Compound  Space group  System  Method  Remark  Result
Cr3Si-type Mo3Pt  -  slab: large  RPBE  −1.85 eV and −2.03 eV on other faces  nitrogen adsorption energy calculated with the RPBE functional -1.62 eV
TaRu8Rh19  P3m1  (0001) surface  RPBE  -  nitrogen adsorption energy calculated with the RPBE functional -0.13 eV; oxygen adsorption energy calculated with the RPBE functional 0.53 eV; difference in energy of adsorption (N minus O) at the GGA-RPBE level -0.65 eV
tetragonal ThAu2Al2  P4/nmm  (1 1 2)-oriented surface  RPBE  -  nitrogen adsorption energy calculated with the RPBE functional -1.55 eV
rhombohedral Ru2Rh3  R-3m  (0001)-oriented surface  RPBE  -  nitrogen adsorption energy calculated with the RPBE functional -0.20 eV; oxygen adsorption energy calculated with the RPBE functional 0.42 eV; difference in energy of adsorption (N minus O) at the GGA-RPBE level -0.62 eV